According to RPBE//rev-vdW-DF2, Al(CH3CH(CH2)CH3)3 adsorbed on Al/Ni-terminated NiAl(110) precovered with 1.8 acac per nm² (1.64 nm² cell, acac: acetylacetonate) (remark: the same calculation in rev-vdW-DF2 missed its lab check on clean surfaces) has an adsorption energy (negative if bound) of 1.82 eV. At the optB88-vdW//rev-vdW-DF2 level, N2H4 adsorbed on Ru(0001) precovered with 5.9 C2H5 per nm² (1.02 nm² cell) (remark: the same calculation in rev-vdW-DF2 missed its lab check on clean surfaces) shows an adsorption energy (negative if bound) of -0.52 eV and a change in adsorption energy from the clean surface (positive if weaker) of 1.16 eV.